{"formula": "hexagonal BiZrHfAs", "sg": "P-6m2", "xc": "DFT (r2SCAN)", "rigidity modulus [GPa]": 60.0, "Young's modulus E [GPa]": 152, "Poisson's ratio": 0.27, "ρ [g/cm^3]": 10.1, "modulus of hydrostatic compression [GPa]": 109, "universal anisotropy factor AU": 0.95}